DFT results

Calculations on a neutral S-on-Pd antisite defect (site 1 of 2) in SrPd$_2$S$_4$ in P2$_1$/m (28-atom supercell) with DSH yield a theoretical max. energy gap near E$_F$ of 1.559 eV and a theoretical HOMO-LUMO gap of 1.559 eV.
Calculations on ScGeTe in P4/nmm with PBEsol yield a stiffness matrix element C33 of 114.0 GPa, a stiffness matrix element C44 of 38.46 GPa, a Hill-averaged Poisson ratio of 0.241, a v$_L$ (polycrystal) of 4.611 km/s, a shear sound speed (polycrystalline) of 2.692 km/s and an elastic Debye temperature θ$_D$ of 320.9 K.
Calculations on the neutral C self-interstitial in Hf$_4$Nb$_2$Al$_3$C$_3$ in C2/c (24-atom supercell) with PBEsol yield an electronic DOS in a window of about ±0.4 eV centered on the Fermi energy of 0.376 states/eV per atom.
Calculations on Ga4NP2As in Cm with PET-OMAD-S (machine-learned potential) yield a formation energy from the elements of -0.3 eV atom⁻¹.
With r2SCAN+rVV10, we obtain for a neutral Ni vacancy in LaScNi$_4$ in F-43m (pure-element reservoirs, 24-atom supercell) a ΔE$_f$ of 1.7 eV.
With PBEsol, we obtain for Ca$_3$Mg$_2$Au$_3$ in P-31m an electronic DOS in a window of about ±0.4 eV centered on the Fermi energy of 0.548 states/eV per atom.
Calculations on a substitutional Ag impurity at the Rh site in Sc$_3$Rh$_2$In$_3$ in P-62m (on 1 of 6 sublattice sites) with MS-PBEl (remark: doubtful: it includes the strain energy of another functional's geometry) yield a substitution energy of 0.9 eV.
With EAM (force field), we obtain for Ti$_3$Co$_2$Al in P4/mmm a compression modulus of 110 GPa.
With PBEsol, we obtain for V$_3$Mo$_4$ in R-3 an electronic DOS in a window of about ±0.4 eV centered on the Fermi energy of 0.725 states/eV per atom.
Calculations on a (110) slab of TiIrZn$_2$ in F-43m (8.6 Å thick layer) with r2SCAN (remark: doubtful: the cells may differ in a second way, such as a distortion that only some of them made, so their differences needn't come from the stated change) yield an electron work function of 4.4 eV.
Calculations on a (001) slab of SrPt$_4$Ga$_2$ in P4$_2$/mnm (10.0 Å thick layer) with r2SCAN+SOC (remark: doubtful) yield an electronic DOS in a window of about ±0.2 eV centered on the Fermi energy of 0.369 states/eV per atom.
With PBEsol, we obtain for Al substituting for Ge in SnGe3Te4 in R3m (1 in 12) a theoretical HOMO-LUMO gap of 0.000 eV.
With r2SCAN, we obtain for a neutral Pb vacancy in Zr$_5$Pb$_3$ in P6$_3$/mcm (32-atom supercell) an average displacement of first-nearest-neighbor atoms away from the defect site of -0.042 Å and a greatest distance moved by any host atom of 0.491 Å.
Calculations on the (001) surface of Au4Si in C2221 (7.8 Å film) with HSE06 (remark: doubtful) yield an electron work function of 4.9 eV.
With PBEsol+DMFT, we obtain for TiRuFeAl in F-43m a highest long-lived on-site d-electron moment in the paramagnetic (PM) phase of 0.627 μ_B, a max. instantaneous d moment of 1.807 μ_B and a quasiparticle mass enhancement of 1.499.
With HSE06, we obtain for Fr$_3$RbCuAg$_3$ in Fmmm a theoretical band gap E$_g$ of 0.0 eV.
With HSE06, we obtain for a (100) slab of YAu$_2$Ga$_2$ in I4/mmm (6.0 Å thick layer) (remark: doubtful: it includes the strain energy of another functional's geometry) a surface energy σ of 1.2 J/m².
With MVS, we obtain for a (100) film of Au$_3$Sn$_4$ (~8 Å thick, indexed on the ordered crystal's axes) an electronic DOS in a window of about ±0.2 eV centered on the Fermi energy of 0.478 states/eV per atom.
With r2SCAN+rVV10, we obtain for Pd$_5$AgSn$_3$ in P6$_3$/mcm a formation energy from the elements of -0.5 eV atom⁻¹.
With PBEsol, we obtain for a neutral Ga vacancy in ScNi$_4$Ga in F-43m (pure-element reservoirs, 24-atom supercell) a ΔE$_f$ of 2.3 eV.
With r2SCAN, we obtain for a substitutional Mn impurity at the Al site in RuAl$_2$ in I4/mmm (on 1 of 32 sublattice sites) a net spin magnetic moment per cell of 4.003 μ_B and a largest atomic spin magnetic moment of 3.862 μ_B.
With HSE06, we obtain for the (100) surface of Mg2HfO4 in C2/m (21.1 Å film) a theoretical E$_g$^dir of 5.594 eV.
Calculations on a substitutional Ir impurity at the Co site in ZrCoNiSn in F-43m (on 1 of 8 sublattice sites) with r2SCAN (remark: doubtful: a missing or small moment may come from starting with too little spin, or none) yield a unit-cell edge length a of 6.265 Å and an average distance from the impurity site to the 8 nearest atoms of 2.767 Å.
With optB88-vdW, we obtain for SnPb$_4$Se$_5$S in C2/m (remark: doubtful: it includes the strain energy of another functional's geometry) a formation energy from the elements of -0.5 eV atom⁻¹.